First-principles data

Compound; Symmetry; Case; Functional; Remark; Heat of formation [eV per atom]; measured
InGaS2; R3m; -; PBEsol+D3; doubtful: it includes the strain energy of another functional's geometry; -0.65; -
LaGdY10; #8; -; r2SCAN; doubtful: it includes the strain energy of another functional's geometry; 0.01; -
TaNbC2; #187; -; SevenNet-0 (machine-learned potential); -; -0.39; -
Ge2SbGaTe5; #156; -; r2SCAN; doubtful: it includes the strain energy of another functional's geometry; -0.07; -
Hg3SI; Pm-3m; -; r2SCAN; -; -0.04; -
ZrPtS2Te2; #6; isolated sheet, 1-layer-thick film; LDA; doubtful: it includes the strain energy of another functional's geometry; -0.72; -
C40 TaSi2; P6422; -; PBEsol; -; -0.58; formation enthalpy = -27.9 kcal/mol, or -0.403 eV/atom (298 K)
TaNbWS6; #8; -; PBE+D3(BJ); -; -1.11; -